* ScB4N5 in R3m: LAK hole mass (harmonic mean over directions) 0.701 m_e
* Ga2SeS in P3m1, +3% uniaxial strain along [1-100]: PBE+D3(BJ) hole mass (harmonic mean over directions) 0.270 m_e, energy relative to the unstrained cell 5.481 meV/atom, uniaxial stress, positive in tension 2.631 GPa
* MgO (magnesium oxide): DFT-r2SCAN hole mass (harmonic mean over directions) 0.892 m_e
* GeSiO4 in Cc: BLYP (remark: doubtful) hole mass (harmonic mean over directions) 7.491 m_e